First-principles data

Task: estimate the PET-MAD (a learned potential) result for O hopping along Si²⁺-O-Si⁴⁺ at a Si(001)/SiO2 interface, model B (across 20: Si-O-Si 149°) with charge +1.
Answer: formation energy relative to the equally charged host, with the atom's chemical potential taken in crystalline Si 4.70 eV and E_m 0.359 eV